First-principles data

Within GGA-PBEsol, Hf4V3MoGa4 (I-42m) is found to have a bulk modulus K of 157 GPa.